Calculated properties

[r²SCAN] ordered Hf0.5Zr0.5O2 (Pc), (Sc_Hf + V_O) complex, O site, 2 Hf + 1 Zr neighbours at a mean 2.11 Å, net moment 1 μB at charge +2 and 0 μB at charge +1 (remark: one charge would lose its carrier to a band): mass-weighted atomic displacement between the relaxed +2 and +1 charge states = 2.38 amu^½ Å, largest atom displacement on changing charge state, +2/+1 = 0.14 Å
[PBEsol ΔSCF on r2SCAN+rVV10 geometries] β-Si3N4 (0001) covered by 6.0 F and 6.0 NH per square nanometre, surface F atom (bonded to Si, and to Al of the adsorbate; level with the adsorbate-free surface's top heavy atom) beside intact adsorbed AlCl3, adsorbate coverage of 0.67 per nm² (remark: its lab check passed, but had no case like this): F 1s binding energy (referenced to the vacuum level of the adsorbate-free surface, calibrated to one measured line) = 693.30 eV
[ωB97M-V//ωB97X-D3(BJ)] gaseous La(NMe2)(OH), name: (dimethylamido)(hydroxo)lanthanum (remark: not checked against measurements): adiabatic electron affinity EA_ad = 0.61 eV
[CCSD(T)//ωB97X-D3(BJ)] reaction Ni(CO)2(N2)(g) + e⁻ → Ni(CO)2⁻(g) + N2(g) (remark: not checked against measurements; some of this molecule's thresholds have a large triples correction; spin-contaminated): reaction threshold energy from thermochemistry at 0 K = 0.31 eV
[HSE06//r2SCAN+rVV10] single Cl adatom on the clean (0001) surface of α-quartz SiO2, reconstructed into siloxane bridges (remark: the same calculation in r2SCAN+rVV10 missed its lab check on barriers): lowest-barrier direction's hop activation energy = 0.029 eV, surface migration energy by the hopping mechanism, second easiest direction = 0.032 eV
[HSE] rutile TiO2, Co_Ti, charge +1, spin 1, about C1 symmetry, nucleus: O with 3 Ti at 1.93 to 1.99 Å, 2.83 Å from the atom with the most spin, mean of 2 alike (remark: this charge is never the stable one): a_iso(¹⁷O) = -1.60 MHz, uniaxial hyperfine constant b of the oxygen-17 nucleus (A∥ = a + 2b) = -1.43 MHz, oxygen-17 quadrupole coupling constant (QCC) = 1.73 MHz, asymmetry parameter η = 0.87, N↑ − N↓ in the atom's Voronoi cell = 0.014 electrons, l = 1 component of the spin population in the atom's PAW sphere = 0.013 electrons
[r²SCAN] amorphous In-Zn-O with In:Zn = 1:2, O atom (bonded to 1 In and 3 Zn; 2.75 Å from the defect) at an O vacancy holding one H (charge -1; as H on metal; the missing O was bonded to 1 In and 3 Zn; nearest metals Zn at 1.9 Å, Zn at 2.1 Å, In at 2.3 Å, Zn at 2.4 Å and Zn at 2.8 Å) (remark: not checked against measurements; a learned potential made the glass; it may ionize in a larger cell; metals trap two of the electrons, and in HSE06 such forms are almost never as stable as charge +1; without the cell's charged background, about 0.2 eV higher per unit of positive charge; with the core hole its sign may differ): O 1s XPS binding energy shift (initial-state approximation) referenced to the mean of all O sites in the defect-free film = -0.18 eV, O 1s binding energy shift in the initial-state approximation, relative to the same atom without the defect = -0.25 eV
[RPBE//rev-vdW-DF2] CH3CH2CH2* → CH3CH2CH* + H* on the Al-terminated D0₂₃ ZrAl3(110) surface: activation barrier relative to the adsorbed reactant = 1.41 eV
[r²SCAN] amorphous Ga-Zn oxide (Ga:Zn = 1:1), O atom (bonded to 2 Ga and 1 Zn; 2.94 Å from the defect) at an O vacancy (charge +2; the missing O was bonded to 2 Ga and 1 Zn; nearest metals Zn at 2.5 Å, Ga at 2.9 Å, Ga at 2.9 Å, Zn at 2.9 Å and Ga at 3.1 Å) (remark: not checked against measurements; a learned potential made the glass; includes a lasting rearrangement of the glass; without the cell's charged background, about 0.2 eV higher per unit of positive charge; with the core hole its sign may differ): O 1s XPS binding energy shift (initial-state approximation) referenced to the mean of all O sites in the defect-free film = 0.19 eV, O 1s binding energy shift in the initial-state approximation, relative to the same atom without the defect = 0.27 eV
[RPBE//rev-vdW-DF2] reaction HI* → H* + I* on Rh(111) precovered with 1.9 (EtCp) per nm², cell cross-section 1.57 nm^2 (remark: any barrier to entering the layer is left out; the saddle is mainly another motion than the bond's breaking): E_TS relative to the gas-phase reactant = 0.29 eV
[ωB97M-V/C-PCM//B3LYP-D4] HF2⁻-induced rupture of the Ge–Ge bond in the model germanium cluster GeH(GeH3)2-GeH3 in water with NH4⁺ present, reactants plus 3 explicit H2O, preformed etchant complex conc. 1 M, direct non-adduct route (remark: this method missed its lab check; the change with temperature is unreliable; rough, as its top isn't a saddle; ωB97M-V's barriers for Ge and SiGe are far above those from measured etch rates): common logarithm of the transition-state theory (TST) rate per bond per second with 1 molar pre-associated etchant at 80 °C = -13.5
[HSE] diamond cubic Si (Fd-3m), (Pt_Si + Li_i) complex, charge 0, spin 1/2, about C1 symmetry, nucleus: Li with 9 Si at 2.44 to 2.76 Å and 1 Pt at 2.50 Å, part of the defect, 2.5 Å from the atom with the most spin (remark: the ground state is unsure): a_iso(⁷Li) = -0.44 MHz, dipolar HFCC A_dip of ⁷Li (A∥ = A_iso + 2A_dip) = -0.59 MHz, ⁷Li quadrupole coupling constant (QCC) = 0.18 MHz, N↑ − N↓ in the atom's Voronoi cell = 0.015 electrons, l = 1 component of the spin population in the atom's PAW sphere = 0.001 electrons
[ωB97M-V/SMD//B3LYP-D4] aqueous cleavage of the Si-B bond of SiF3-BH3⁻ (a cluster model of boron-doped silicon) by HF, 3 additional explicit water molecules, 1 M etchant, associative mechanism (remark: this method missed its lab check): ΔE‡_elec(gas) contribution to ΔG‡ (25 °C) = 99.8 kJ/mol, solvation part of ΔG_act (continuum model, T = 25 °C) = -26.7 kJ/mol, ZPE correction to the activation free energy at 25 °C = 1.8 kJ/mol, thermal enthalpy term ΔH‡_therm of the Gibbs energy of activation at 25 °C = 2.2 kJ/mol, entropy term (-TΔS) of the free energy barrier at 25 °C = 43.5 kJ/mol
[HSE] cubic ZnS, N_S, M_tot = 1 μ_B at q = 0, M_tot = 0 μ_B at q = -1: mass-weighted atomic displacement between the relaxed 0 and -1 charge states = 6.61 amu^½ Å, largest atom displacement on changing charge state, 0/-1 = 0.72 Å
[HISS] an O vacancy with added H near the interface of amorphous Al2O3 on amorphous SiO2, 5.2 Å into the amorphous Al2O3 from interface 1 (remark: one site in one model; includes a wider rearrangement of the stack; the carrier is trapped on other atoms nearby; not checked against measurements): binding energy E_b referenced to an isolated H atom, positive for a bound state, with the defect charge unchanged at 0 = 2.36 eV
[r²SCAN] Ni at the Σ13 (510)[001] symmetric tilt grain boundary in bcc Mo, 1.32 solute atoms per nm² (remark: this method missed its lab check): min. E_seg, E(most stable segregation site) − E(most stable site in bulk Mo) = -1.63 eV